Simulation summary

α-quartz GeO₂ in P3₁21, #152, interstitial indium diffusion, path: the lowest for long-range travel along one line, charge +3; HSE06 (remark: a rival form or path lies close; an unconfirmed saddle; not checked against measurements); lowest eigenvalue of the saddle-point elastic dipole tensor relative to the orientation-averaged ground state (positive for lattice expansion): -1.6 eV; intermediate principal value of the saddle-point elastic dipole tensor relative to the orientation-averaged ground state (positive = expansive): -0.9 eV; ΔP_max, largest principal elastic dipole of the transition state after subtracting the orientation-averaged ground-state dipole (positive for dilatation of the crystal): 4.3 eV
zircon-type HfO₄Si, B_Si-F_O pair, charge +1, spin 1/2, about Cs symmetry, nucleus: Si with 4 O at 1.62 to 1.63 Å, 3.2 Å from the atom with the most spin; DD-PBE0 on HSE06 geometries; Voronoi spin population of the atom: -0.001 electrons
amorphous InGaZnO₄ with a low mass density of 5.53 g cm⁻³, Ga atom (neighbours O at 1.82, 1.84 and 1.96 Å; nearest metal Zn at 2.72 Å; 1.62 Å from the defect) with the most spin in its sphere at an O vacancy with one H 2.3 Å away (charge 0; as H on metal; the missing O was bonded to 1 Ga and 2 Zn; the metals nearest to the vacant site are Ga at 1.6 Å, Zn at 2.0 Å, Zn at 2.7 Å, Ga at 3.0 Å and Ga at 3.7 Å); r2SCAN (remark: not checked against measurements; a learned potential made the glass; the structure isn't a minimum in HSE06; it may ionize in a larger cell; this method's Ga and In couplings were 30 to 70% too small in two measured radicals; the isotropic part lacks core polarization; this form is never the stable one in HSE06); a_iso for ⁶⁹Ga: 2378 MHz; smallest-magnitude principal component of the ⁶⁹Ga HFC tensor: 2312 MHz; intermediate-magnitude principal value of the ⁶⁹Ga hyperfine tensor: 2313 MHz; ⁶⁹Ga hyperfine principal value (largest in magnitude): 2511 MHz
bare MgO(100), ordered monolayer of the carboxylic acid C11H5F17O2 (R-COOH → RCOO* + H*, R = 1H,1H,2H,2H-perfluorodecyl, H* on a surface anion), 3.25 molecules per nm², 2 per cell; rev-vdW-DF2; number of gauche dihedrals in the tail chains: 0 per cell; average number of molecule–surface bonds: 2 per molecule; bond length ⟨r(O_mol–Mg_surf)⟩: 2.09 angstrom
cubic O₃Sc₂, V_Sc center, at the Sc site with 6 O neighbors (average distance 2.12 Å), spin moment 1 μB in the +2 charge state and 0 μB in the +1 charge state; DD-r2SCAN (remark: the same atoms are lower as another defect; the spin is unsure; may be a broken-symmetry spin state); trap level Et − Ev (+2/+1): 1.28 eV; trap depth Ec − Et (+2/+1): 5.43 eV
an O vacancy near the interface of HfO2 on GaN(0001), 0.8 Å into the amorphous HfO2 from interface 1, the Ga face, (0001), of GaN against HfO2, at a site bonded to 1 Ga + 2 Hf, Fermi level at the VBM of GaN, against O2 molecules; HISS (remark: one site in one model; includes a wider rearrangement of the stack; not converged with the cell's size; not checked against measurements); formation energy (q = +1): 2.70 eV; formation energy (q = 0): 5.14 eV
MoN in Pnma, #62, Inᵢ center; PBEsol on r2SCAN geometries (remark: not checked against measurements; the perfect host can distort, which makes this less sure; it pushes an atom of Mo off its site); dissolution energy of In, referenced to bulk In: 11.26 eV
a proton bound to O at the 180° domain wall on (110) in tetragonal PbTiO3, with a and b clamped to SrTiO3, charge +1, defect at (0.5, 0.5, 0) of the non-polar parent's cell, one defect per 91 Å² of wall; r2SCAN on r2SCAN+rVV10 geometries (remark: not checked against measurements; uncorrected for its images' field, which can attract the wall); activation energy of the single wall step that crosses the defect, taken in the easier direction: 0.050 eV; energy barrier for the DW to step through the point defect, hard direction of motion: 0.052 eV; highest overall energy barrier for domain-wall motion past the defect in the easier direction: 0.531 eV; overall DW propagation barrier across the defect site (harder direction): 0.532 eV